{"compound": "V-Pt-Au-Ni compound V2PtAuNi8", "space_group": "P-4m2", "method": "MACE-MPA-0 (machine-learned potential)", "wavenumber of the lowest-lying optical phonon at the Brillouin zone centre (negative if imaginary) [cm⁻¹]": 63.08}
{"compound": "weberite-type NbLa3O7", "space_group": "Pnma", "system": "-1.2% (100) biaxial strain", "method": "r²SCAN", "wavenumber of the lowest-lying optical phonon at the Brillouin zone centre (negative if imaginary) [cm⁻¹]": 23.69, "⟨ε_∞⟩": 4.607, "directionally averaged long-wavelength refractive index": 2.146}
{"compound": "Al4Te2SeS", "space_group": "R3m", "method": "HSE06+D3(BJ)", "wavenumber of the lowest-lying optical phonon at the Brillouin zone centre (negative if imaginary) [cm⁻¹]": 26.66}
{"compound": "CoPt3", "space_group": "P4/nmm", "method": "PBEsol", "wavenumber of the lowest-lying optical phonon at the Brillouin zone centre (negative if imaginary) [cm⁻¹]": 44.58}
{"compound": "LaLuCu2Ni2", "space_group": "P-3m1", "method": "PET-OMat-S (machine-learned potential)", "wavenumber of the lowest-lying optical phonon at the Brillouin zone centre (negative if imaginary) [cm⁻¹]": 66.15}
{"compound": "Ba3GeS4", "space_group": "P4/mmm", "method": "PET-OMat-S (machine-learned potential)", "wavenumber of the lowest-lying optical phonon at the Brillouin zone centre (negative if imaginary) [cm⁻¹]": -181.1}
{"compound": "CsGeH", "space_group": "P21/m", "method": "r²SCAN", "wavenumber of the lowest-lying optical phonon at the Brillouin zone centre (negative if imaginary) [cm⁻¹]": 48.70}
{"compound": "PtPd5", "space_group": "P-62m", "method": "MACE-MPA-0 (machine-learned potential)", "wavenumber of the lowest-lying optical phonon at the Brillouin zone centre (negative if imaginary) [cm⁻¹]": 62.42}
{"compound": "Y2Rh4In3", "space_group": "P-3m1", "method": "PET-OMat-S (machine-learned potential)", "wavenumber of the lowest-lying optical phonon at the Brillouin zone centre (negative if imaginary) [cm⁻¹]": 34.57}
{"compound": "C52H46O4", "space_group": "P-1", "system": "at 4 GPa", "method": "r²SCAN+D3(BJ)", "remark": "doubtful: the cell isn't fully relaxed", "wavenumber of the lowest-lying optical phonon at the Brillouin zone centre (negative if imaginary) [cm⁻¹]": 52.41}
{"compound": "NaAuTeSe2", "space_group": "C2/c", "method": "PBEsol", "wavenumber of the lowest-lying optical phonon at the Brillouin zone centre (negative if imaginary) [cm⁻¹]": 29.60}
{"compound": "barium gallium germanide Ba4Ga3Ge", "space_group": "Pmm2", "method": "MACE-MPA-0 (machine-learned potential)", "wavenumber of the lowest-lying optical phonon at the Brillouin zone centre (negative if imaginary) [cm⁻¹]": 20.24}
{"compound": "rubidium cesium arsenide RbCs5As2", "space_group": "P3m1", "method": "PBEsol", "wavenumber of the lowest-lying optical phonon at the Brillouin zone centre (negative if imaginary) [cm⁻¹]": 22.20}
{"compound": "Ta-Ru-Co compound TaRuCo2", "space_group": "I4/mmm", "method": "PET-OMat-S (machine-learned potential)", "wavenumber of the lowest-lying optical phonon at the Brillouin zone centre (negative if imaginary) [cm⁻¹]": 145.6}
{"compound": "lanthanum yttrium oxide La2YO2", "space_group": "I4/mmm", "method": "HSE06", "wavenumber of the lowest-lying optical phonon at the Brillouin zone centre (negative if imaginary) [cm⁻¹]": 39.18}
{"compound": "strontium hafnium selenide SrHfSe3", "space_group": "I4/mcm", "method": "MACE-MPA-0 (machine-learned potential)", "wavenumber of the lowest-lying optical phonon at the Brillouin zone centre (negative if imaginary) [cm⁻¹]": -50.06}